DFT results

Compound, Case, Theory, Remark, Total barrier to moving the same area of domain wall with no defect present [eV]
Lu impurity replacing Hf at the 180° DW on (010) in the polar o-phase (Pca2_1) of Hf0.5Zr0.5O2, "with tetragonal displacements inverted across the wall and no slip of the polar layers, giving local Pbca order, alternating cation planes normal to c, charge state -1, defect occupying (0, 0, 0) in reduced coordinates of the nonpolar parent, 53 Å² of wall per defect, wall motion taking oxygen across the cation plane", LDA on r²SCAN+rVV10 geometries, not checked against measurements, 0.766